Simulation summary

Formula; System; Theory; Remark; Interatomic distance between the attacked and leaving germanium atoms [angstrom]; Ge(attacked)–Cl(molecule) distance [angstrom]; Interatomic distance between the reacting molecule's Cl and the migrating H [angstrom]; Distance of the transferred hydrogen atom from the leaving germanium atom [angstrom]
GeSe (amorphous); reaction Ge-Ge + HCl → Ge-Cl + H-Ge of one molecule with one Ge-Ge bond, at one 2.58 Å bond picked for a low transition state, with the attacked Ge bonded to 3 Se and 1 Ge, and the leaving Ge to 1 Se and 2 Ge at angles of 93° and 97° to the bond, in the product; r2SCAN+rVV10; "a learned potential made the glass; the attacked bond doesn't fully break"; 2.49; 2.32; 2.88; 1.54